Simulation summary

[optB88-vdW] PbSrF₄ (space group R3̄m, #166): hole effective mass (harmonic mean over directions) = 4.828 m_e, G_Hill = 25.25 GPa, E_Hill = 68.44 GPa, elastic stiffness constant C11 = 111.5 GPa, elastic stiffness constant C12 = 59.66 GPa
[DFT-PBEsol] HfZr₂TaMo₂ (space group Imm2, #44), -1.5% (001) biaxial strain: largest Zr–ligand distance in the first coordination shell = 3.244 Å, out-of-plane strain normal to (001) = 1.744 %
[DFT-PBE] Ag2ZnSnH8 (space group P3m1): DOS within ~0.4 eV of E_F = 0.103 states/eV per atom
[PET-OMat-S (machine-learned potential)] NaSbSeTe (space group P3m1, #156) (remark: doubtful: it relaxed to a cell whose proportions differ from the given one's by over 8%): formation energy = -0.38 eV per atom
[PBEsol+SOC] Cd₃S₂Se (space group P3̄m1, #164), +1% (101̄0) biaxial strain: computed bandgap = 0.00 eV
[vdW-DF-cx] SbVAs₂F₂ (space group P6̄m2, #187), -4.5% (0001) biaxial strain: computed bandgap = 0.00 eV
[DFT-PBE] Fe₂S₃ (space group R3̄c, #167), +0.8% (0001) biaxial strain: volume = 13.9 Å³/atom
[DFT-PBE] FeCoPtNi (space group Pmmm, #47), at 4.5 gigapascals: a = 3.612 Å, lattice constant b = 3.629 Å, lattice constant c = 3.716 Å, theoretical density = 12.57 g/cc, mean nearest-neighbour (NN) spacing = 2.560 Å, minimum first-shell distance around Co = 2.560 Å